{"compound": "CdZnSn2N4", "space_group": "Pc", "method": "r2SCAN+rVV10", "E_f [eV/atom]": -0.04}
{"compound": "Hf3GaGe3SiTe", "space_group": "I-4m2", "method": "r2SCAN+rVV10", "E_f [eV/atom]": -0.61}
{"compound": "Cu10Al11SiO23F", "space_group": "Pm", "method": "r2SCAN+U+rVV10", "E_f [eV/atom]": -2.46}
{"compound": "Hf4OsIrPd2Sn2AsTe", "space_group": "R3m", "method": "DFT (r2SCAN)", "E_f [eV/atom]": -0.74}